DFT results

crystal	symmetry	method	remark	result
MgN4TaZr2	P2/m	DFT-r2SCAN	-	abs. cross section per particle volume (small sphere in water, 400–700 nm) 46 μm²/μm³; abs. cross section per particle volume (small sphere in water, 700–1350 nm) 4.2 μm²/μm³
BaY2Zn6	P6/mmm	DFT-r2SCAN	metallic, and in good metals electrons carry most of the heat	B/G ratio 2.09; longitudinal sound velocity vL 3.88 km/s; transverse speed of sound 2.10 km/s; Debye velocity 2.34 km/s; T_Debye 249 K; κ_min 0.57 W/(m·K)
Ca2PdSn	Amm2	DFT-r2SCAN	-	real part of the dielectric function at 633 nm -6.2; imaginary part of the dielectric function at 633 nm 12
FeGaPdTi	F-43m	DFT-r2SCAN	-	shortest Pd–Ga distance 2.62 angstrom; shortest Ti–Fe distance 2.62 angstrom